Calculated properties

Pd-In compound PdIn2 (I4/mcm), +1.6% biaxial strain parallel to (100), zero out-of-plane strain
functional: r2SCAN+rVV10+SOC
remark: doubtful
density of states within about 0.2 eV of the Fermi energy: 0.365 states/eV per atom

Mg6ZnGa (Pm-3)
functional: DFT (r2SCAN)
density of states within about 0.2 eV of the Fermi energy: 0.297 states/eV per atom

cobalt nickel silicide (Co2NiSi6) (P-3m1)
functional: mBEEF
density of states within about 0.2 eV of the Fermi energy: 0.204 states/eV per atom

niobium tungsten tantalum carbide (Nb2WTaC4) (Cm)
functional: HISS+SOC
density of states within about 0.2 eV of the Fermi energy: 0.427 states/eV per atom